DFT results

[HSE06+D3] orthorhombic cesium terbium cadmium telluride (CsTbCdTe3) (Cmcm): enthalpy of formation = -1.27 eV/atom